Computed values

Q: What does PBEsol+DMFT at 600 K, paramagnetic give for the calcium lead manganese oxide CaPbMnO₄ [#41] (double counting: following, kelvin: 600)?
A: The paramagnetic DMFT band gap is 0.8 eV, the largest screened local moment along one axis from paramagnetic DMFT is 2.9 Bohr magnetons and the maximum root-mean-square z component of the instantaneous local moment in DMFT is 3.14 Bohr magnetons.

Task: estimate the r²SCAN result for RbAu4Ge4 [I4/m].
Answer: ρ 9.27 g/cm^3, decomposition energy (negative if stable) 119 meV per atom, cohesive energy 3.35 eV/atom and Fermi-level density of states 0.275 per eV per atom

Task: estimate the r2SCAN+U result for Ni3Pt5O12 [Immm].
Answer: computed smallest direct gap 1.50 eV

Q: What does r²SCAN give for the calcium manganese iridium oxide Ca₂MnIrO₆ [#14]?
A: The largest site-resolved magnetic moment is 2.64 Bohr magnetons, the magnetization is 0.21 T and the magnitude of the spin polarization at the Fermi level is 100 %.

Task: estimate the PBE result for Y3As2 [P4/mbm].
Answer: volume per atom 24.2 A^3/atom

Q: What does r2SCAN+U give for the potassium lithium manganese fluoride KLi₂MnF₆ [#10]?
A: The ρ is 2.93 g/cm^3 and the decomposition energy (negative if stable) is 101 meV per atom.

Task: estimate the r2SCAN+U result for Li2BeMo2O5 [Cm].
Answer: volume per atom 9.5 A^3/atom

Task: estimate the r²SCAN result for GdAgSi [P-6m2].
Answer: largest site-resolved magnetic moment 7.18 Bohr magnetons, magnetization 1.37 T, magnitude of the spin polarization at the Fermi level 5 % and E(lowest non-FM order) − E(FM) 21 meV per magnetic atom

Q: What does RPBE against the same mixture give for SrSe7O15 [Pm] (compare: mixture)?
A: The energy above the competing-phase mixture (RPBE) is 12 meV per atom.

Task: estimate the r²SCAN result for Li4Rh2ZnPb [I-42d].
Answer: ΔHf -0.32 eV/atom

Q: What does r²SCAN give for CdTi(BO₃)₂ [#176]?
A: The decomposition energy (negative if stable) is 27 meV per atom.

Task: estimate the r²SCAN result for the yttrium cobalt ruthenium silicide Y₃CoRuSi₃ [#36].
Answer: total magnetic moment per atom 0.00 Bohr magnetons per atom